First-principles data

DFT (PBEsol) run on CoBiO3 (Pm-3m) (remark: doubtful) finished: atomic volume = 10.7 Å3/atom
HSE06+D3 run on Ga6TeSe2S3 (P3m1), +1% strain applied along the [1-100] axis finished: calculated VBM–CBM gap = 0.80 eV